{"formula": "the aqueous reaction NH2OH + Si(OH)3(OSiF(OH)2) → SiF(OH)2(ONH2) + Si(OH)4", "case": "undissociated molecules at 1 mol/L in pure water, no explicit solvent", "xc": "ωB97M-V/SMD//B3LYP-D4", "remark": "checked against only a few measurements", "change in Gibbs energy on reaction at 25 °C [kJ mol⁻¹]": 17.3, "Δ_rE (electronic) [kJ mol⁻¹]": 21.6}
{"formula": "reduced-density amorphous InGaZnO4 (ρ = 4.75 g cm⁻³)", "case": "In atom (neighbours O at 2.04, 2.11, 2.15, 2.20, 2.27 and 2.56 Å; nearest metal Ga at 2.98 Å; 4.57 Å from the defect) at an O vacancy (charge +1; the missing O was bonded to 3 In; nearest metals In at 2.0 Å, In at 2.2 Å, In at 2.3 Å, Ga at 3.3 Å and Ga at 3.7 Å)", "xc": "LAK on r²SCAN geometries", "remark": "a learned potential made the glass; this form is never the stable one in HSE06", "l = 0 component of the spin population in the atom's PAW augmentation sphere [electrons]": 0.003, "p component of the local spin magnetization in the PAW sphere [electrons]": 0.000, "local d spin magnetization in the PAW sphere [electrons]": 0.000}
{"formula": "Mo(NH2)(HI)I2 adsorbed on Mo/N-terminated β-Mo2N(001)", "xc": "RPBE//rev-vdW-DF2", "remark": "the same calculation in rev-vdW-DF2 missed its lab check; close to its periodic image, so may depend on the cell's size; some starts fell apart, so it may be short-lived", "formation energy w.r.t. Mo(s) + HI(g) + NH3(g) + H2(g) [eV]": -2.48}
{"formula": "amorphous In2O3", "case": "12 O atoms (those within 4 Å of the defect) at an O vacancy (charge 0; the missing O was bonded to 3 In; nearest metals In at 1.7 Å, In at 2.1 Å, In at 2.3 Å, In at 3.3 Å and In at 4.0 Å)", "xc": "r2SCAN", "remark": "not checked against measurements; a learned potential made the glass; the structure isn't a minimum in HSE06; it may ionize in a larger cell", "average O 1s XPS binding-energy shift (initial-state approximation, referenced to the same atoms without the defect) [eV]": 0.08}
{"formula": "Ca3Pb", "sg": "Pm-3m", "case": "r2SCAN structure", "xc": "r²SCAN+SOC + Boltzmann transport with a constant mean free path", "remark": "the same calculation in r2SCAN missed its lab check; its Fermi surface is small, so slight doping could change this greatly; it has a gap, or nearly one, in some functional, so may be no metal; the lattice has imaginary phonons at 295 K in one or more functionals", "Hall carrier density at 295 K from the absolute value of the average Hall coefficient [×10²² cm⁻³]": 0.410, "Hall mobility per nm of mean free path at 295 K [cm2/V·s]": 0.868}
{"formula": "cubic diamond (C)", "case": "substitutional O impurity (O_C), N_defect = 1e20 cm^-3, charge state +2, free-carrier scattering omitted", "xc": "PBEsol (partly with r²SCAN force constants) + T-matrix and Boltzmann transport", "remark": "the same calculation in r2SCAN missed its lab check on dopants that give free carriers; from a small supercell, whose images affect the defect strongly", "relative reduction in κ_ph (300 K) [%]": 66, "defect contribution to the thermal resistivity at room temperature [m K/kW]": 0.84}
{"formula": "amorphous phase of In-Ga-Zn-O with 1:3:2 cation stoichiometry", "case": "O atom (bonded to 1 In, 1 Ga and 2 Zn; 2.79 Å from the defect) at an O vacancy holding one H (charge -1; as H on metal; the missing O was bonded to 1 In, 1 Ga and 1 Zn; nearest metals Zn at 1.5 Å, Ga at 1.6 Å, In at 2.4 Å, Ga at 3.1 Å and Zn at 3.3 Å)", "xc": "HSE06 on r²SCAN geometries", "remark": "such values missed their lab check; a learned potential made the glass; the structure isn't a minimum in HSE06; metals trap two of the electrons, and in HSE06 such forms are almost never as stable as charge +1", "¹⁷O QCC (C_Q) [MHz]": 1.57}
{"formula": "third transition state in the aqueous cleavage of the Si-O bond of Si(OSiH3)2F-OSiH3 (a cluster model of SiO2) by HF with H3O⁺", "case": "3 further explicit waters, etchant at 1 mol/L, its parts already together, associative path; at this point: Si-O breaks", "xc": "ωB97M-V/SMD//B3LYP-D4", "Wiberg bond order (WBO) of the silicon–oxygen bond to the leaving group": 0.20, "IAO atomic charge at the Si centre [e]": 2.00, "IAO partial charge of the leaving oxygen atom [e]": -0.86}
{"formula": "reaction Al(CH3)2Cl* → Al(CH3)Cl* + CH3* on Al/Co-terminated CoAl(110) precovered with 1.9 (EtCp) per nm²", "case": "A = 1.6 nm²", "xc": "RPBE//rev-vdW-DF2", "remark": "the clean surface's value is doubtful; the clean surface's cell may differ in width", "coverage-induced shift of the transition-state energy from its clean-surface value, both relative to the gas phase [eV]": 0.59}
{"formula": "zinc-blende GeSi", "sg": "F-43m", "case": "interstitial Li", "xc": "HSE06", "remark": "a lower state may be missing; this method missed its lab check", "maximum stable charge state [e]": 1, "minimum stable charge q_min [e]": 0.00}
{"formula": "gaseous SeMe(SMe)", "case": "name: (methanethiolato)(methyl)selenium", "xc": "PBE0-D3(BJ)//ωB97X-D3(BJ)", "remark": "not checked against measurements", "VIE [eV]": 8.51, "adiabatic ionisation potential (AIP) [eV]": 7.74, "adiabatic electron affinity (EA_a) [eV]": 0.39, "vertical detachment energy of the anion [eV]": 1.74}
{"formula": "amorphous SiO2 with a surface OH concentration of 4.1 × 10¹⁴ cm⁻²", "case": "etch step (*O)Si(OH)3 + H2O(g) → *OH + Si(OH)4(g) (H2O breaking the last Si-O back bond, with a neighbouring group of the surface as the proton's relay; once the site has reacted with 2 H2O), Si site with initial Si-O bond lengths of 1.61, 1.61, 1.63 and 1.65 Å, cleavage of the 1.63 Å bond, 1.45 nm² surface cell", "xc": "HSE06-D3(BJ)//r²SCAN+rVV10 with a ωB97M-V cluster correction", "remark": "r2SCAN+rVV10 missed its lab check on barriers; one patch of a glass that a learned potential made; one site of one small amorphous model; the surface is metastable, as it has a lower form", "barrier height ΔE‡ above the adsorbed pre-reaction complex [eV]": 1.57, "saddle-point energy relative to the separated-reactant asymptote [eV]": 0.89, "reverse barrier from the adsorbed products [eV]": 1.12, "maximum energy increase from any state to any later state along the reaction path, counting desorption [eV]": 1.57}
{"formula": "Cu", "sg": "Fm-3m", "case": "cleavage along a (100) plane doped with Sb at Cu sites, Sb at the cleaved surface after relaxation, Sb areal density 3.92 nm⁻², i.e. 1 per 4 in-plane primitive cells, uncharged cell, interlayer spacing 1.79 Å at the cut", "xc": "r2SCAN", "Bader charge on Sb [e]": 0.00, "shortest antimony-copper distance [Å]": 2.597, "height of antimony relative to the outermost substrate atom [Å]": 0.60}
{"formula": "CH3CHO on W(110)", "xc": "r²SCAN+rVV10//rev-vdW-DF2", "remark": "the same calculation in rev-vdW-DF2 missed its lab check", "E_ads (negative if bound) [eV]": -2.58, "formation energy (gas-phase references: CH4, H2O, H2) [eV]": 0.29}
{"formula": "Cl-decorated O vacancy near the interface of amorphous Al2O3 on amorphous InGaZnO4", "case": "distance from interface 1 into the amorphous InGaZnO4: 6.4 Å", "xc": "HISS", "remark": "one site in one model; shallow levels aren't counted; includes a wider rearrangement of the stack", "stable charge state q at E_F = E_V (amorphous InGaZnO4) [e]": 3, "equilibrium charge state at E_F = E_C in a-InGaZnO4 [e]": 1}
{"formula": "amorphous Si3N4 film surface with NH2 and NH site densities of 4.3 and 4.3 nm⁻², respectively", "case": "reaction Ru(tmm)(CO)3 → Ru(tmm)(CO)2* + CO (Ru(tmm)(CO)3 = tricarbonyl(trimethylenemethane)ruthenium) at a full inhibitor layer of butylamine (bound by BuNH2 → C4H11N*; 1.7 per nm²), less one molecule per cell,, 1.16 nm² slab cell, gas phase at 10 Pa", "xc": "transition-state theory on ωB97M-V//r²SCAN+rVV10", "remark": "not checked against measurements; a lower path may exist; an unconfirmed saddle; its edge-sharing tetrahedra may be unusually reactive; one patch of a glass that a learned potential made; other bonds change too; the slab has a lower form; the top may be a constrained point on the way into the layer; with estimated vibrations", "activation energy for reaction out of the adsorbed state from the Arrhenius equation at 250 °C [eV]": 1.55, "log10 of the rate constant from the adsorbed state in s⁻¹ at 250 °C": -1.6, "base-10 logarithm of the reverse rate coefficient in s⁻¹ at 250 °C": 2.4, "log10 of the reaction probability per impingement at T = 250 °C": -12.4}
{"formula": "gas-phase reaction SnMe3(NSi2H6) → SnMe3 + NSi2H6", "case": "NSi2H6: disilylamido", "xc": "a collision-limit estimate on CCSD(T)//PBE0-D3(BJ)", "remark": "not checked against measurements", "log10(k∞,max/s⁻¹) at 200 °C": -22.1, "log10(k∞,max/s⁻¹) at 300 °C": -14.8, "log10(k∞,max/s⁻¹) at 400 °C": -9.8}
{"formula": "the gas-phase dissociation CCl2BrI → CCl2I + Br", "xc": "PBE0-D3(BJ)//ωB97X-D3(BJ)", "remark": "not checked against measurements", "BDE(0 K) [eV]": 2.12}
{"formula": "Os", "sg": "P63/mmc", "case": "W on Os's site", "xc": "r2SCAN", "remark": "not checked against measurements", "heat of solution of W from bulk tungsten [eV]": -0.31}
{"formula": "gas-phase reaction SiH3(NC4H8) → SiH3 + NC4H8", "case": "NC4H8: pyrrolidino", "xc": "r²SCAN-D4//PBE0-D3(BJ)", "remark": "not checked against measurements", "bond dissociation enthalpy at 298 K [kJ mol⁻¹]": 331.6}
{"formula": "dissociative (e,2e) ionization of gas-phase SnCl4(NH3) to NH3⁺ and neutral SnCl4", "xc": "r²SCAN-D4//ωB97X-D3(BJ)", "remark": "not checked against measurements", "thermodynamic threshold (T = 0 K) [eV]": 10.59}
{"formula": "Hf0.5Zr0.5O2/SiO2 on a (001)-oriented silicon substrate", "case": "Si atom (bonded to 3 Si at 2.35 to 2.42 Å; 0.0 Å from the defect's centre; 0.4 Å into the Si from the Si/SiO2 interface at the channel's lower face) at a Si dangling bond (backed by three Si) (charge -1; 0.4 Å into the Si from the Si/SiO2 interface at the channel's lower face) in a stack", "xc": "PBEsol ΔSCF on HSE06 geometries", "remark": "atoms' shifts narrowly missed their lab check; one small model of the interface; the frozen core made Si's shifts 12% too large in test molecules", "ΔBE(Si 2p) vs. the interior mean of defect-free Si [eV]": -1.17, "Si 2p core-level shift in the initial-state approximation, relative to the average for atoms inside the silicon in the absence of the defect [eV]": -1.12, "final-state component of the Si 2p CLS (vs. defect-free Si interior average) [eV]": -0.05}
{"formula": "amorphous In-Ga-Zn oxide (In:Ga:Zn = 4:1:1)", "case": "O vacancy (charge +1; the missing O was bonded to 3 In and 1 Zn; nearest metals In at 2.2 Å, In at 2.3 Å, Zn at 2.6 Å, In at 2.6 Å and Ga at 3.3 Å)", "xc": "r2SCAN", "remark": "not checked against measurements; a learned potential made the glass; it may ionize in a larger cell; this form is never the stable one in HSE06", "standard deviation σ of the entire In, Ga and H hyperfine pattern in ESR [mT]": 231.3, "square root of the second central moment of the full EPR spectrum due to In, Ga and H hyperfine interactions without the nucleus contributing most [mT]": 81.3, "unpaired-spin participation ratio relative to the cell size (about 170 atoms)": 0.109}
{"formula": "Nb3B4", "sg": "Immm", "case": "r2SCAN structure, axes a < b < c", "xc": "HSE06 + Boltzmann transport with a constant relaxation time", "remark": "the same calculation in r2SCAN missed its lab check on Hall coefficients for a constant mean free path", "295 K ordinary Hall coeff. (low field, B along a, − for electrons, + for holes) [×10⁻¹⁰ m³/C]": -3.20, "ordinary Hall effect (OHE) coefficient in a weak b-axis magnetic field at 295 K (negative for electrons) [×10⁻¹⁰ m³/C]": -0.143, "ordinary Hall resistivity per unit field ρ_H/B at 295 K for weak B along c (negative for electron-like conduction) [×10⁻¹⁰ m³/C]": -1.45, "orientationally averaged weak-field ordinary Hall coefficient at 295 K [×10⁻¹⁰ m³/C]": -1.60}